Computed values

[r2SCAN] Sb_Si substitutional impurity at the WSi₂(110)∥Si(111) interface, 0.49 × 10¹⁴ atoms per square centimeter (remark: a nearly equal site gives another shift; the contact is strongly strained; an idealized interface; this method failed its lab check): segregation energy (from the interior of Si) = -0.65 eV, segregation energy (from the interior of WSi2) = -2.72 eV
[dielectric-dependent PBE0] amorphous Y₀.₆Be₀.₄O₁.₃/GaN (remark: a learned potential made the glass): calculated insulator gap = 6.345 eV
[r2SCAN with HSE06 band edges] Re deposited on Ga₂AsP(001) (remark: this method failed a lab check: a barrier's change between two contacts on one III–V crystal; this method failed a lab check: a barrier's change between two nitrides or other such compounds on Si or Ge): electron barrier = 0.98 eV, hole barrier = 0.82 eV
[HSE06] Al(001)/GaAs(001) interface with As termination and O on the As site, 1.56 × 10¹⁴ atoms per square centimeter (remark: a nearly equal site gives another shift; an idealized interface; the same calculation in r2SCAN failed its lab check on Si and Ge): energy relative to the main interface site (in place of As, in the interior of GaAs) = 1.34 eV, energy relative to the main interface site (in place of As, in the third atomic layer of GaAs) = 0.93 eV, energy relative to the main interface site (in place of As, in the first atomic layer of GaAs) = 0.00 eV
[r2SCAN] RhGa on Ge(110): interface energy = 0.63 J/m²
[r2SCAN+rVV10] Ibam Ba2ZnAs2(010) on I41/amd YVO4(100): work of separation = 0.66 J/m², shortest distance across = 2.78 Å, interface dipole = -1.84 eV
[r2SCAN+rVV10] film of cubic LaPt₂(110) on monoclinic Ga₂Se₃(010) (remark: this method failed a lab check: work of separation): work of separation = 2.06 J/m²
[HSE06 with spin–orbit coupling] InAs/InAs₀.₀₆₂₅P₀.₆₈₇₅Sb₀.₂₅ heterojunction grown on InAs(001): electron barrier from the first layer into the second = 0.363 eV, hole barrier from the first layer into the second = -0.042 eV, calculated first layer's gap = 0.300 eV, calculated second layer's gap = 0.622 eV
[r2SCAN+rVV10 with HSE06 band edges] cubic TiCoSb(110)/orthorhombic ScAlN₂(010) [wurtzite (10-10)]: valence offset (film less substrate) = 1.66 eV, conduction offset (film less substrate) = -1.15 eV
[r2SCAN+rVV10 with HSE06 band edges] orthorhombic ZnSb(100)/cubic MgS(100): valence offset (film less substrate) = 1.22 eV, conduction offset (film less substrate) = -1.95 eV
[r2SCAN+rVV10 with HSE06 band edges] P63/mmc Tc(0001) on P-3m1 La2O2S(0001) (remark: this method failed a lab check: a barrier's change between two metals on one substrate): electron barrier = 1.11 eV, hole barrier = 2.97 eV
[r2SCAN] crystalline HfV on amorphous ZrO2 with 4.5 O/nm² between them (remark: a learned potential made the glass; this method failed its lab check): effective work function = 3.405 eV